Simulation summary

Y2OSeF2 [R-3m, No. 166] was studied in HSE06, where its formation energy equals -3.6 eV/atom. IrCu8 [I4/mmm, No. 139] (-1.5% uniaxial deformation along [110]) was studied in PBEsol, where its density of states within about 0.2 eV of the Fermi level equals 0.461 states/eV per atom, its energy relative to the unstrained cell equals 0.641 meV/atom and its uniaxial stress, positive in tension equals -1.130 GPa.